Q: What does RPBE//rev-vdW-DF2 give for H₂* dissociation to 2 H* on Cp/Ru(0001) at 1.3 Cp/nm² (surface cell area 1.59 nm²)?
A: The activation barrier relative to the adsorbed reactant is 0.01 eV, the reverse activation barrier from the separately adsorbed products is 0.73 eV and the ETS relative to the gas-phase reactant is -0.20 eV.